| Formula | Symmetry | System | Functional | Remark | Result |
|---|---|---|---|---|---|
| TiNiGe | Pnma, #62 | - | MACE-MPA-0 (machine-learned potential) | without LO-TO splitting | highest phonon wavenumber at q = 0 (without LO–TO splitting) 283 cm^-1 |
| LaCuZn₂Ge | Fmm2, #42 | - | r2SCAN | - | DOS within ~0.4 eV of EF 0.373 states/eV per atom; maximum zone-centre phonon frequency ω_max of the modelled cell 225.8 cm^-1 |
| Pb₂HfOS₃ | Immm, #71 | - | AM05 | - | lowest zone-centre optic mode frequency (negative when imaginary) -117.6 cm^-1 |
| BeMg2Zn2Te5 | R3m | +2.4% uniaxial strain along [1-100], other dimensions held | HSE06 | - | computed min. direct gap 2.503 eV |
| Fe₃Si | Fm-3m, #225 | under uniaxial strain of -3.6% in the [110] direction | HSE06 | doubtful: the reference from which the result counts may be unsound | strain energy Es -54.73 meV/atom; uniaxial stress (+ tensile, − compressive) 5.324 GPa |
| Sr₄PtAu | P4/mmm, #123 | - | MACE-MPA-0 (machine-learned potential) | without LO-TO splitting | highest phonon wavenumber at q = 0 (without LO–TO splitting) 125 cm^-1 |
| BaSrWAlO₆ | F-43m, #216 | - | PET-MAD-S 1.6 (machine-learned potential) | - | volume per atom 12.0 Å3/atom |
| La₂O₂Te | P-3m1, #164 | - | PBEsol | - | stiffness matrix element C13 60.57 GPa; stiffness matrix element C33 163.2 GPa; stiffness matrix element C44 57.71 GPa; Voigt-Reuss-Hill Poisson ratio ν_VRH 0.278; vL (polycrystal) 4.771 km s⁻¹; vt (polycrystal) 2.645 km s⁻¹ |